Simulation summary

Formula	Case	Theory	Remark	ΔE_sub (static, no vibrations) [kJ/mol]	Latent heat of sublimation at 298 K [kJ/mol]	D4 dispersion contribution to the static sublimation energy [kJ/mol]
Hf(NO3)4 in the solid state	hypothetical molecular crystal, P21/c, primitive cell containing 4 f.u., structure prototype: the Ti analog	r²SCAN-D4//rev-vdW-DF2	the same calculation in rev-vdW-DF2 missed its lab check on differences between like compounds	81.3	75.9	43.2